Computed values

At the r2SCAN0 level, Ba3Dy4O9 (R32) (remark: without LO-TO splitting) shows a highest-frequency Γ mode without LO–TO splitting of 691 1/cm.

According to r2SCAN, Ho2Ir5B4 (Fmmm) has an electrical resistivity due to phonon scattering at 300 K in the direction of highest conductivity, calculated with r²SCAN of 32.09 μΩ-cm.

According to r2SCAN, the (101) facet of Th3OsTe2 (Pnma) has a surface formation energy of 0.6 J/m².

According to r2SCAN+rVV10, Ca2Pd3 (Immm) has an E_form of -0.7 eV atom⁻¹.

At the r2SCAN level, Ba2YF7 (C2/c) shows a magnetic moment per atom of 0.0 Bohr magnetons per atom.

At the r2SCAN level, the (110) facet of LaCuGe2 (Cmcm) shows an E_vac − E_F of 2.9 eV.

At the r2SCAN+rVV10 level, CoIn4 (P4/mmm) shows a bulk elastic modulus of 63 GPa.

When Zn2SiO4 (willemite, R-3) is measured, the band gap is 5.4 eV. According to HSE06, Zn2SiO4 phase III has a calculated E_g^dir of 4.69 eV.

According to r2SCAN, BaZnO2 (P3121) has a modulus of rigidity of 36 GPa and an elastic modulus (E) of 97 GPa.

According to r2SCAN, Pt2Te3 (R-3m) has a square root of the Fermi-surface average of v_F² of 6.95 10⁵ m/s, an unscreened plasma frequency along a of 4.17 eV, a plasma energy along the b direction of 4.17 eV, a plasma frequency ω_p along c of 2.45 eV and an average in-plane plasma frequency (r2SCAN) of 4.17 eV.

According to r2SCAN, the (100) facet of ScW2 (Fd-3m) has an E_vac − E_F of 3.8 eV.

According to r2SCAN, InNbS2 (P-6m2) has a modulus of rigidity of 33 GPa and an elastic modulus (E) of 83 GPa.

At the r2SCAN+rVV10 level, RbTbCdTe3 (Cmcm) shows a density of 5.82 g cm⁻³ and an energy relative to competing phases of 0 meV/atom.

According to the Bethe-Salpeter equation for an X-ray absorption spectrum (on r2SCAN's bands), KPbPS4 (Pnma) has a σ_abs at the first P K-edge XAS peak (BSE) of 0.88 Mb.

At the r2SCAN, for the best-conducting or the mean polarisation level, Ca2ZnGa3 (P-6m2) (remark: above a zero of ε1 at 4.20 eV that is too damped to count) shows an energy ħω_pl of the lowest plasma resonance (highest-conductivity or mean polarisation) of 12.88 eV.

At the HSE06 level, LuGaO3 (P63cm) (temperature: 300) shows a lattice thermal conductivity along the most conductive direction at 300 K from the Boltzmann transport equation with HSE06 of 15.55 W/mK, a direction-averaged LTC in the isotopically pure limit at 300 K (phonon BTE at the HSE06 level) of 13.85 W/mK, a 4ph share of the total scattering rate of heat-carrying phonons at 300 K (HSE06 phonon BTE) of 4.0 %, a Λ at κ_cum/κ_L = 0.5 (HSE06 phonon BTE, 300 K) of 131.3 nm, a phonon thermal conductivity along a at 300 K from the BTE with HSE06 force constants of 12.83 W/mK and a lattice contribution to the thermal conductivity along b at 300 K (Boltzmann transport, HSE06 hybrid functional) of 12.83 W/mK.

According to r2SCAN, with independent particles, In3Te2 (R-3m) has a 248 nm k value of the film of 2.08 and a n_film(248 nm) of 1.06.

At the Boltzmann equation in r2SCAN level, CoSb3 (Im-3) shows an average phonon linewidth-to-frequency ratio at 300 K from the Boltzmann transport equation with r2SCAN of 0.35 %.

At the r2SCAN level, the (011) facet of ErCd4 (Imma) shows an E_vac − E_F of 4.0 eV.

At the r2SCAN level, Ca3GeO5 (P63mc) shows a largest eigenvalue of κ_lat (r2SCAN, phonon BTE, T = 300 K) of 4.37 W/mK.

At the r2SCAN level, the (001) surface of K2Ta3Cl9 (C2/m) shows a surface formation energy of 0.1 J/m².

At the r2SCAN+rVV10 level, AgCdAlTe3 (Cm) shows a bulk elastic modulus of 47 GPa.

According to r2SCAN, Sr2RhO3 (Immm) has an E_form of -2.3 eV atom⁻¹.

According to r2SCAN+rVV10, KCu3As2 (C2/m) has a modulus of rigidity of 30 GPa and an elastic modulus (E) of 77 GPa.